formula  system  functional  remark  energy relative to the average of the two neighboring charge states (positive if this form is never stable) [eV]
amorphous InGaZnO4  O vacancy holding two H (charge +1; as two H on metals; the missing O was bonded to 1 Ga and 2 Zn; nearest metals Zn at 1.7 Å, Zn at 2.6 Å, Ga at 3.5 Å, Zn at 3.5 Å and Zn at 3.5 Å)  HSE06  not checked against measurements; a learned potential made the glass  1.64